formula	system	functional	remark	result
hydroxylated m-HfO₂(1̄11) slab with 2.3 singly coordinated and 2.3 bridge-bonded OH groups per nm² of surface	C atom (bonded to O and S, and to O of the surface) of intact adsorbed COS, coverage 0.76 × 10¹⁴ cm⁻²	r2SCAN+rVV10	at best metastable, as a reacted form is lower	C–O bond length 1.25 Å; C–S bond length 1.68 Å; d(C–O_surf) 1.37 Å; perpendicular height above the outermost heavy atom of the adsorbate-free substrate 0.2 Å
AlN(0001), with three F for every four top Al atoms	C atom (bonded to O, and to Al of the surface) of intact adsorbed CO, coverage 1.00 per nm²	r2SCAN+rVV10	the slab has an unscreened polarization field; a bond of the surface opens	C–O bond length 1.12 Å; d(C–Al_surf) 2.12 Å; perpendicular height above the outermost heavy atom of the adsorbate-free substrate 0.3 Å
bare (110)-oriented tungsten surface	C atom (in C5H7CuO2; bonded to O and 2 C, and to W of the surface) of the adsorbed product of the step Cu(acac)2 → Cu(acac)* + acac*, coverage 0.88 × 10¹⁴ cm⁻²	r2SCAN+rVV10	the product may have lower forms	C–O bond length 1.44 Å; shortest C–C bond 1.51 Å; d_max(C–C) 1.56 Å; d(C–W_surf) 2.24 Å; perpendicular height above the outermost heavy atom of the adsorbate-free substrate 2.1 Å
bare Cu(100)	C atom (in CO; bonded to O, and to 4 Cu of the surface) of the adsorbed product of the step CoCp(CO)2 → Co(C5H5)(CO)* + CO*, coverage 0.99 per nm²	r2SCAN+rVV10	the product may have lower forms	C–O bond length 1.18 Å; d_min(C_ads–Cu_surf) 1.97 Å; C-Cu bond length to surface (max) 2.45 Å; perpendicular height above the outermost heavy atom of the adsorbate-free substrate 1.3 Å
OH- and H-passivated Si(100)-2×1 (one of each per dimer, OH lining one side of the row and H the other)	C atom (in COS; bonded to O and S, and to Si of the surface) of reacted COS (inserted into a surface Si-Si bond), coverage 0.85 × 10¹⁴ cm⁻²	r2SCAN+rVV10	the surface is metastable, as it has a lower form; other products may be lower	C–O bond length 1.33 Å; C–S bond length 1.64 Å; d(C–Si_surf) 1.90 Å; perpendicular height above the outermost heavy atom of the adsorbate-free substrate -0.2 Å